ScGe₃ [Cmcm] by r2SCAN → T_c using a Morel–Anderson pseudopotential μ* of 0.10 1.8 K, T_c using a Morel–Anderson pseudopotential μ* of 0.16 0.45 K
Ti₄GeC₃ MAX phase by r2SCAN → T_c using a Morel–Anderson pseudopotential μ* of 0.10 0.14 K, T_c using a Morel–Anderson pseudopotential μ* of 0.16 0.00 K
LaMg₂Sb₂ [P3̄m1] by r2SCAN → T_c using a Morel–Anderson pseudopotential μ* of 0.10 0.66 K, T_c using a Morel–Anderson pseudopotential μ* of 0.16 0.14 K
ordered Hf₀.₂Zr₀.₈C [I4/mmm] by r2SCAN → T_c using a Morel–Anderson pseudopotential μ* of 0.10 0.00 K, T_c using a Morel–Anderson pseudopotential μ* of 0.16 0.00 K
L12 Pt₃Zn by r2SCAN → T_c using a Morel–Anderson pseudopotential μ* of 0.10 2.2 K, T_c using a Morel–Anderson pseudopotential μ* of 0.16 0.81 K
Y4PdGa12 [Im-3m] by r2SCAN → T_c using a Morel–Anderson pseudopotential μ* of 0.10 0.00 K, T_c using a Morel–Anderson pseudopotential μ* of 0.16 0.00 K
NiBi₂ [C2/m] by PBEsol + SOC → T_c using a Morel–Anderson pseudopotential μ* of 0.10 1.1 K, T_c using a Morel–Anderson pseudopotential μ* of 0.16 0.32 K
A15 Mo₃Ge by r2SCAN → T_c using a Morel–Anderson pseudopotential μ* of 0.10 2.3 K, T_c using a Morel–Anderson pseudopotential μ* of 0.16 0.57 K
Hf₄C₃N [Pm3̄m] by PBEsol + SOC → T_c using a Morel–Anderson pseudopotential μ* of 0.10 0.40 K, T_c using a Morel–Anderson pseudopotential μ* of 0.16 0.00 K
ZrNi₄Zn [F4̄3m] by r2SCAN → T_c using a Morel–Anderson pseudopotential μ* of 0.10 0.00 K, T_c using a Morel–Anderson pseudopotential μ* of 0.16 0.00 K
LaIrAs [I4₁md] by r2SCAN → T_c using a Morel–Anderson pseudopotential μ* of 0.10 5.0 K, T_c using a Morel–Anderson pseudopotential μ* of 0.16 2.9 K
η-AuSn₄ [Ccce] by r2SCAN → T_c using a Morel–Anderson pseudopotential μ* of 0.10 4.0 K, T_c using a Morel–Anderson pseudopotential μ* of 0.16 2.4 K